Calculated properties

[r2SCAN+U] Cs3U2SCl10 (space group I4/mmm): mean atoms-in-molecules (AIM) charge on Cs = 0.90 e, mean atoms-in-molecules (AIM) charge on U = 2.42 e, mean atoms-in-molecules (AIM) charge on S = -0.93 e, mean atoms-in-molecules (AIM) charge on Cl = -0.66 e
[r²SCAN] SrNiIrB2 (space group I-4m2): mean atoms-in-molecules (AIM) charge on Sr = 1.40 e, mean atoms-in-molecules (AIM) charge on Ni = 0.03 e, mean atoms-in-molecules (AIM) charge on Ir = -0.88 e, mean atoms-in-molecules (AIM) charge on B = -0.28 e
[r²SCAN] La11Pd4Zn9 (space group Cmmm): mean atoms-in-molecules (AIM) charge on La = 1.19 e, mean atoms-in-molecules (AIM) charge on Pd = -1.28 e, mean atoms-in-molecules (AIM) charge on Zn = -0.89 e
[r²SCAN] LaFeCoC2 (space group I-4m2): mean atoms-in-molecules (AIM) charge on La = 1.51 e, mean atoms-in-molecules (AIM) charge on Fe = 0.58 e, mean atoms-in-molecules (AIM) charge on Co = 0.40 e, mean atoms-in-molecules (AIM) charge on C = -1.25 e
[r2SCAN+rVV10] C4H6O2S2 (space group P-1): mean atoms-in-molecules (AIM) charge on C = 0.38 e, mean atoms-in-molecules (AIM) charge on H = 0.18 e, mean atoms-in-molecules (AIM) charge on O = -1.24 e, mean atoms-in-molecules (AIM) charge on S = -0.06 e
[r²SCAN] TaNb4V (space group P-3m1): mean atoms-in-molecules (AIM) charge on Ta = -0.20 e, mean atoms-in-molecules (AIM) charge on Nb = -0.02 e, mean atoms-in-molecules (AIM) charge on V = 0.30 e
[r2SCAN+U+rVV10] K3Mn2Br5Cl2 (space group I4/mmm): mean atoms-in-molecules (AIM) charge on K = 0.88 e, mean atoms-in-molecules (AIM) charge on Mn = 1.38 e, mean atoms-in-molecules (AIM) charge on Br = -0.76 e, mean atoms-in-molecules (AIM) charge on Cl = -0.81 e
[r²SCAN] Ba2Mg4Ga3Al (space group P-4m2): mean atoms-in-molecules (AIM) charge on Ba = 1.16 e, mean atoms-in-molecules (AIM) charge on Mg = 1.30 e, mean atoms-in-molecules (AIM) charge on Ga = -2.07 e, mean atoms-in-molecules (AIM) charge on Al = -1.32 e
[r²SCAN] EuSi2 (space group I4_1/amd): mean atoms-in-molecules (AIM) charge on Eu = 1.28 e, mean atoms-in-molecules (AIM) charge on Si = -0.64 e
[r²SCAN] AsSO5 (space group P-1): mean atoms-in-molecules (AIM) charge on As = 2.41 e, mean atoms-in-molecules (AIM) charge on S = 4.07 e, mean atoms-in-molecules (AIM) charge on O = -1.30 e
[r2SCAN+rVV10] RuO4 (space group C2/c): mean atoms-in-molecules (AIM) charge on Ru = 2.44 e, mean atoms-in-molecules (AIM) charge on O = -0.61 e
[r²SCAN] MgZr2Pd2 (space group P4/mbm): mean atoms-in-molecules (AIM) charge on Mg = 1.35 e, mean atoms-in-molecules (AIM) charge on Zr = 1.44 e, mean atoms-in-molecules (AIM) charge on Pd = -2.12 e